DFT results

Compound & Symmetry & Method & Remark & Enthalpy of mixing ΔH_mix from the C2/m end members Ti2HgBr4 and Ti2HgI4 [meV atom⁻¹] \\
\hline
Ti2HgI3Br & Cm, #8 & HSE & doubtful: it includes the strain energy of another functional's geometry & 10.34 \\